Calculated properties

Within r²SCAN, tetragonal La$_5$Rh$_2$In (I4/mcm) is found to have a ΔH$_f$ of -0.62 eV per atom. tetragonal MgMnPt$_2$ (I4/mmm) was studied in r²SCAN, where its ΔH$_f$ equals -0.81 eV per atom. Within r²SCAN, orthorhombic ZrCrSi (Pnma) is found to have a ΔH$_f$ of -0.63 eV per atom. orthorhombic Sc$_2$Ni$_2$In (Cmmm) was studied in r²SCAN, where its ΔH$_f$ equals -0.54 eV per atom. Within r2SCAN+rVV10, tetragonal Y$_4$SnGeTe$_2$ (I-4m2) is found to have a ΔH$_f$ of -1.33 eV per atom. Within r²SCAN, hexagonal LuPtAs (P6$_3$/mmc) is found to have a ΔH$_f$ of -1.26 eV per atom. Within r²SCAN, Sr3Al2PuO9 (P-3m1) is found to have a ΔH$_f$ of -3.14 eV per atom. monoclinic Nb$_2$V$_4$Ga$_3$N$_3$ (C2/c) was studied in r²SCAN, where its ΔH$_f$ equals -0.84 eV per atom. Within r²SCAN, orthorhombic Ti$_6$Fe$_5$Ga (Immm) is found to have a ΔH$_f$ of -0.26 eV per atom. Within r2SCAN+U+rVV10, KVSbI6 (P312) is found to have a ΔH$_f$ of -0.76 eV per atom. AgAsS2 (C2/c) was studied in r²SCAN, where its ΔH$_f$ equals -0.17 eV per atom. Within r2SCAN+rVV10, C10H8CdClN3S (P-1, triclinic) is found to have a ΔH$_f$ of -0.11 eV per atom. Within r2SCAN+rVV10, monoclinic C$_{18}$H$_8$S$_6$ (P2$_1$/c) is found to have a ΔH$_f$ of 0.15 eV per atom. orthorhombic Y$_4$SnSbN (Cmcm) was studied in r2SCAN+rVV10, where its ΔH$_f$ equals -1.25 eV per atom. BiAlTaO6 (P312) was studied in r²SCAN, where its ΔH$_f$ equals -2.43 eV per atom. orthorhombic La$_5$SbS$_4$ (Immm) was studied in r2SCAN+rVV10, where its ΔH$_f$ equals -2.23 eV per atom. Within r²SCAN, tetragonal Ca$_2$PtCu$_3$Al$_4$ (P-4m2) is found to have a ΔH$_f$ of -0.47 eV per atom. tetragonal Y$_5$CSe$_4$ (I4/mmm) was studied in r²SCAN, where its ΔH$_f$ equals -1.73 eV per atom. Within r2SCAN+U, Cr4OF11 (P-1) is found to have a ΔH$_f$ of -2.89 eV per atom. orthorhombic YbPt$_2$Si (Pnma) was studied in r²SCAN, where its ΔH$_f$ equals -1.14 eV per atom. Within r2SCAN+U, Ba2TiVO6 (I4/mmm) is found to have a ΔH$_f$ of -3.14 eV per atom. orthorhombic Hf$_6$ZrIn (Amm2) was studied in r²SCAN, where its ΔH$_f$ equals -0.07 eV per atom. MnHCl4 (C2/c) was studied in r2SCAN+U+rVV10, where its ΔH$_f$ equals -0.96 eV per atom. monoclinic Na$_3$TlY$_2$O$_6$ (C2/m) was studied in r²SCAN, where its ΔH$_f$ equals -2.41 eV per atom. Within r²SCAN, rhombohedral ThSc$_3$Ru$_4$ (R-3m) is found to have a ΔH$_f$ of -0.61 eV per atom. Within r2SCAN+rVV10, Na2Sc2UTe6 (sodium scandium uranium telluride) (C2/m, monoclinic) is found to have a ΔH$_f$ of -1.27 eV per atom. Within r²SCAN, tetragonal Ni$_4$Sb (I4/m) is found to have a ΔH$_f$ of -0.05 eV per atom. rhombohedral KNa$_2$InCl$_6$ (R3) was studied in r2SCAN+rVV10, where its ΔH$_f$ equals -1.90 eV per atom. Within r²SCAN, Ti4Sb3 (I-43d) is found to have a ΔH$_f$ of -0.54 eV per atom. Within r²SCAN, hexagonal BaGa$_5$ (P6/mmm) is found to have a ΔH$_f$ of -0.29 eV per atom. Within r²SCAN, tetragonal Y$_5$Mg$_4$Zr (P4/mmm) is found to have a ΔH$_f$ of -0.05 eV per atom. Within r²SCAN, MnMoN2 (Pbcm) is found to have a ΔH$_f$ of -0.64 eV per atom.